Computed values

| formula | space group | system | functional | remark | electron effective mass [m_e] | experimental value |
|---|---|---|---|---|---|---|
| Ga4Al4P5As3 | Pmm2 | - | GGA-PBEsol | doubtful | 0.25 | - |
| LaTaO₄ (lanthanum tantalate) | I4₁/amd | - | rSCAN | - | 0.72 | - |
| rocksalt calcia | Fm3̄m | (110)-plane biaxial strain: -3.6% | rVV10 | - | 0.56 | unstrained CaO (phase not stated): electron mass = 0.68 m_e (700 to 800 K, polaron, Hall mobility) |
| Br₅STaTl₂ | I4mm | - | GGA-PBEsol | - | 0.89 | - |